Simulation summary

ferroelectric Pca21-phase HfO2 with uncompensated V_O (3.12% of O sites), (111) film at +2% biaxial strain, Hf32O62 cell, lowest unconstrained path found for polarization reversal in 32 formula units / r²SCAN+rVV10 (remark: the saddle is unconfirmed) / cell volume per cation at the saddle point 33.36 Å³ / calculated band gap (at the transition state) 1.6 eV
Cd-doped wurtzite ZnO with Cd on 8.33% of cation sites, (0001) film at 0% biaxial strain, one quasi-random Zn44Cd4O48 cell / r²SCAN+rVV10 / V per cation 24.03 Å³ / ratio of the c to the a lattice parameter 1.607 / ⟨u⟩ 0.3804 / mean in-plane stress (tensile positive) 0.0 GPa
FE o-phase HfO2 (Pca2_1) containing substitutional La (12.5% of cations, filling adjacent bc cation planes in turn) and compensating O vacancies (3.12% of O sites), stress-free, Hf28La4O62 cell, uniform polarization reversal with oxygen crossing the cation planes, through Pbcm / r²SCAN+rVV10 (remark: includes an atom's hop to another site) / cell volume per cation at the saddle point 34.09 Å³ / calculated band gap (at the transition state) 3.9 eV
zinc blende GaN co-doped with 12.5% Li and 25% Zr on the cation sites, stress-free, one quasi-random Ga30Zr12Li6N48 cell / r²SCAN+rVV10 / V per cation 24.78 Å³